DFT results

MoCu [P-6m2]; MACE-MPA-0 (machine-learned potential); E$_{form}$: 0.36 eV/atom
Pd$_{2}$Pt$_{2}$GeSi [P-6m2, No. 187]; PBEsol; E$_{form}$: -0.38 eV/atom